interstitial-type H defect near the boundary of non-crystalline La2O3 on non-crystalline HfO2, distance to interface 1 = 3.8 Å, in a-HfO2, CN(O) = 1 at q = +1, CN(Hf) = 2 and CN(La) = 2 at q = -1; HSE06 hybrid DFT (remark: one site in one model; one charge is only metastable; its depth differs with its charge; this method missed its lab check; includes rebonding); ε_vert(0→+1) − E_VBM(a-La2O3) 0.59 eV; E(q = +1, geometry of q = 0) − E(q = +1, relaxed geometry) 4.37 eV; mass-weighted distortion ΔQ (+1/0) 15.5 amu^½ Å